Calculated properties

With rev-vdW-DF2, we obtain for the band of the Si-O stretch of O bonded to Hf and Si (the higher in wavenumber of 2 such; one mode per cell) at the reacting site after the step O-H* + O-Hf(NEtMe)3* → (O)2Hf(NEtMe)2* + HNEtMe (earlier: Hf(NEtMe)4 binds at O-H and loses NEtMe as HNEtMe) on amorphous SiO₂ with 4.1 OH/nm² (computational cell 1.5 nm² in area) (remark: one small patch, and a learned potential made the glass; the product may have lower forms) an avg. bond length (stretching bonds) of 1.621 Å.

With rev-vdW-DF2, we obtain for the band of the Si-H stretch of SiH bonded to three Si (2 modes per cell) at the reacting site before the step Si2H5* → SiH* + SiH4(g) (at two bonded surface atoms (Si-Si2H5 and Si-H)) on otherwise hydrogen-terminated Si(110) surface (computational cell 1.3 nm² in area) an avg. bond length (stretching bonds) of 1.505 Å.

With DFT (PBEsol), we obtain for the band of the symmetric Si-N stretch of N bonded to Hf and two Si (mixed with the skeletal bend at Si bonded to Cl, Hf and three N; one mode per cell) at the reacting site after the step HfCl4 → HfCl3* + Cl* on β-Si₃N₄(0001) with no adsorbed species (computational cell 1.5 nm² in area) (remark: the product may have lower forms) an avg. bond length (stretching bonds) of 1.736 Å.